Computed values

Cd2AuAg in #225, Zn dopant on an Au site, dopant: Zn, 25% / AM05 / average DOS within approximately ±0.4 eV of the Fermi level 0.243 states/eV per atom
Sn6C5Ge in #156, B dopant on a C site (site 5 of 5), 1 in every 15 substituted / DFT-LDA / average DOS within approximately ±0.4 eV of the Fermi level 0.077 states/eV per atom
SnGe5Si2 in P3m1, neutral Si vacancy (next to 1 Ge and 3 Sn), 32-atom cell / GFN1-xTB (tight binding) / average DOS within approximately ±0.4 eV of the Fermi level 0.302 states/eV per atom
VN in #194 / DFT (PBEsol) / average DOS within approximately ±0.4 eV of the Fermi level 0.470 states/eV per atom
TiNbN2 in #25, C dopant on a N site (next to 4 Nb and 2 Ti), dopant: C, 25% / WC / average DOS within approximately ±0.4 eV of the Fermi level 0.656 states/eV per atom
SrCa3Mg8 in P3m1, Y substituting for Ca (next to 1 Ca, 12 Mg and 3 Sr), 1 in 9 / DFT (PBE) / average DOS within approximately ±0.4 eV of the Fermi level 0.724 states/eV per atom
TaW5N6 in #156, O dopant on a N site (site 1 of 6), dopant: O, 16.7% / DFT-LDA / average DOS within approximately ±0.4 eV of the Fermi level 0.680 states/eV per atom
Ti4MoN5 in #12, S dopant on a N site (next to 2 Mo and 4 Ti), 1 in every 15 substituted / DFT-LDA / average DOS within approximately ±0.4 eV of the Fermi level 0.418 states/eV per atom
Ta2W2Mo in #160 / DFT (PBEsol) / average DOS within approximately ±0.4 eV of the Fermi level 0.502 states/eV per atom
Hf2ZrC2N in P3m1, Sn substituting for Hf (next to 6 C), under +2.4% of biaxial strain in the (0001) plane, 25% Sn / DFT (PBEsol) / average DOS within approximately ±0.4 eV of the Fermi level 0.227 states/eV per atom
C15 HfZn2 in Fd-3m, Ti substituting for Hf, 1 in 8 / DFT (r2SCAN) / average DOS within approximately ±0.4 eV of the Fermi level 0.651 states/eV per atom / near-E_F spin polarization 9.14 % / total spin magnetic moment of the cell 0.890 Bohr magnetons / largest on-site spin moment 1.532 Bohr magnetons
Hf2Zr2N3 in #160 / rSCAN (remark: doubtful) / average DOS within approximately ±0.4 eV of the Fermi level 0.415 states/eV per atom
MoAlB MAB phase in Cmcm / DFT (PBE) / average DOS within approximately ±0.4 eV of the Fermi level 0.229 states/eV per atom
NaTh3 in #221, neutral vacancy on the Na sublattice, 32-atom host supercell / r²SCAN+SOC / average DOS within approximately ±0.4 eV of the Fermi level 1.334 states/eV per atom
BaSr2CdGe4Si in #8 / DFT (PBEsol) / average DOS within approximately ±0.4 eV of the Fermi level 0.275 states/eV per atom / E_mix (ref. Sr3CdGe4Si and Ba3CdGe4Si, both Cm) 12.16 meV/atom
CaF2-type CoSi2, Ru dopant on a Co site, 1 in every 8 substituted / DFT (PBE) / average DOS within approximately ±0.4 eV of the Fermi level 0.383 states/eV per atom